Calculated properties

[LDA] CrTa2 (space group I4/mmm, #139): density of states N(E) averaged over approximately EF ± 0.2 eV = 1.085 states/eV per atom, mean carrier speed at the Fermi energy = 4.106 10⁵ m/s, G_Hill = 57.81 GPa, E_Hill = 160.8 GPa, single-crystal elastic constant C11 = 390.2 GPa, single-crystal elastic constant C12 = 164.4 GPa
[rMS-RPBEl] Ta2Nb2VC5 (space group R3m): density of states N(E) averaged over approximately EF ± 0.2 eV = 0.378 states/eV per atom
[r2SCAN] Co7Ti (space group P-6m2, #187) (remark: doubtful): density of states N(E) averaged over approximately EF ± 0.2 eV = 0.907 states/eV per atom, spin polarization ratio near the Fermi energy = -70.53 %, largest atomic spin magnetic moment = 1.852 μB
[PBEsol] Al2FeCu2 (space group I4/mmm): density of states N(E) averaged over approximately EF ± 0.2 eV = 0.432 states/eV per atom